{"compound": "WMoCuAl5", "space_group": "P4/mmm", "system": "Al_W^×, 32-atom supercell", "method": "WC", "density of states within about 0.4 eV of the Fermi level [states/eV per atom]": 0.340}
{"compound": "Hf9Zr3N5F", "space_group": "P1", "system": "widely separated impurity pair", "method": "HSE06", "density of states within about 0.4 eV of the Fermi level [states/eV per atom]": 0.391}
{"compound": "Sc3HfC2S2", "space_group": "P3m1", "system": "Hf_S^× (next to 3 Hf and 3 Sc), 32-atom supercell", "method": "MS-PBEl", "density of states within about 0.4 eV of the Fermi level [states/eV per atom]": 0.289}
{"compound": "In5AlAs3Sb3", "space_group": "Amm2", "method": "HSE06", "density of states within about 0.4 eV of the Fermi level [states/eV per atom]": 0.305}
{"compound": "NbPd3", "space_group": "Pmmn", "method": "optB88-vdW", "density of states within about 0.4 eV of the Fermi level [states/eV per atom]": 0.607}
{"compound": "Hf3Ta2NbN6", "space_group": "P3m1", "method": "optB86b-vdW", "density of states within about 0.4 eV of the Fermi level [states/eV per atom]": 0.290}
{"compound": "Ca2AgCu4Ga3", "space_group": "C222", "system": "Cd_Ga (5-fold site), substituted fraction x = 1/9", "method": "TM", "density of states within about 0.4 eV of the Fermi level [states/eV per atom]": 0.446}
{"compound": "In5As2Sb3", "space_group": "C2/m", "system": "Sb_In^× (site 3 of 3), 30-atom supercell", "method": "HSE12", "density of states within about 0.4 eV of the Fermi level [states/eV per atom]": 0.391}
{"compound": "Mg5Ni", "space_group": "P-62m", "system": "Sn_Mg (next to 10 Mg and 2 Ni), substituted fraction x = 1/30", "method": "LDA", "density of states within about 0.4 eV of the Fermi level [states/eV per atom]": 0.404}
{"compound": "Cu3InO6", "space_group": "Cmmm", "system": "Cd substituting for Cu (4-fold site), 1 in 9", "method": "r2SCAN", "density of states within about 0.4 eV of the Fermi level [states/eV per atom]": 0.259, "spin polarisation near the Fermi level [%]": -14.94, "net spin moment of the cell [μB]": 10.78, "largest spin moment on one atom [μB]": 0.940}
{"compound": "TiTe2 (titanium ditelluride)", "space_group": "R-3m", "method": "rVV10", "remark": "doubtful: it relaxed to a cell whose proportions differ from the given one's by over 8%", "density of states within about 0.4 eV of the Fermi level [states/eV per atom]": 0.577}
{"compound": "Ti3VC3", "space_group": "Cmcm", "system": "neutral Ti vacancy (site 2 of 2), 28-atom cell", "method": "optB88-vdW", "remark": "doubtful: the average over energy may be far from the value at the Fermi level itself, and can even change the other way", "density of states within about 0.4 eV of the Fermi level [states/eV per atom]": 0.549}
{"compound": "Sc5Sn2Sb", "space_group": "I4/mcm", "system": "H_i^×, 32-atom supercell", "method": "PBEsol", "density of states within about 0.4 eV of the Fermi level [states/eV per atom]": 1.098}
{"compound": "Zr2TiGa2", "space_group": "C2/m", "method": "N12", "density of states within about 0.4 eV of the Fermi level [states/eV per atom]": 0.969}
{"compound": "Ge2BiInTe5", "space_group": "P3m1", "system": "Sn substituting for In, 1 in 4", "method": "SCAN+rVV10", "density of states within about 0.4 eV of the Fermi level [states/eV per atom]": 0.258}
{"compound": "CoSi4", "space_group": "I4/mmm", "system": "Ni_Co, substituted fraction x = 1/5", "method": "PBEsol", "density of states within about 0.4 eV of the Fermi level [states/eV per atom]": 0.307}